formula	case	functional	mean atomic charge of Tm from Bader analysis [e]	mean atomic charge of Hf from Bader analysis [e]	mean atomic charge of O from Bader analysis [e]
antipolar Pbca phase of HfO$_2$ with Tm substituted on 12.5% of the cation sites and 3.12% of the O sites vacant for charge compensation	stress-free, one quasi-random Hf28Tm4O62 cell	r2SCAN+rVV10	2.21	2.72	-1.37